## p(2×2) asymmetric-dimer reconstruction of clean Ge(100), surface Ge atom (bonded to 3 Ge, and to Zn of the adsorbate; 0.4 Å below the adsorbate-free surface's top heavy atom; one of 2 alike) beside the adsorbed product of the step ZnEt* → Zn* + Et* (earlier: ZnEt2 dissociates at its bond to Et), coverage = 0.78/nm2
r2SCAN+rVV10 results
remark: the product may have lower forms
shortest bond length Ge-Ge: 2.46 Å
longest bond length Ge-Ge: 2.63 Å
bond length Ge-Zn (to the adsorbate): 2.51 Å